Computed values

Within r2SCAN, Yb₂MoN₄ (space group No. 62) is found to have a formation energy of -1.11 eV/atom.